Simulation summary

Formula; Space group; Theory; Remark; Energy of mixing ΔE_mix (reference states: Bi6WO12 and Sb6WO12, both in space group R-3) [meV per atom]
Bi5SbWO12; P1; hybrid DFT (HSE06); doubtful: it includes the strain energy of another functional's geometry; -1.547